With HSE06 on r2SCAN geometries, we obtain for an O atom (bonded to 2 In and 2 Zn; 3.16 Å from the defect) at an O vacancy holding one H (charge +1; as H on metal; the missing O was bonded to 1 In, 1 Ga and 1 Zn; nearest metals Ga at 2.0 Å, In at 2.1 Å, Zn at 2.7 Å, In at 3.1 Å and Ga at 3.4 Å) in amorphous InGaZnO4 (cooled at 270 K/ps) (remark: such values missed their lab check; a learned potential made the glass; the sign means little, as η is near 1) a quadrupole coupling C_Q of ¹⁷O of 2.26 MHz.